Simulation summary

Q: What does vdW-DF-cx give for the Lu-Rh-Ni compound Lu<sub>2</sub>RhNi<sub>3</sub> (R-3m)?
A: The volume is 15 Å³/atom.

Task: estimate the DFT-r2SCAN result for Ag2CdPbO4 (I-42m).
Answer: volume 17 Å³/atom

Q: What does MACE-MPA-0 (machine-learned potential) give for BaMgIn3 (I-4m2)?
A: The volume is 30 Å³/atom.

Q: What does DFT-HSE06 give for copper zinc lead selenide (Cu<sub>2</sub>ZnPbSe<sub>4</sub>) (I-4) (pressure: 2 GPa)?
A: The volume is 23 Å³/atom.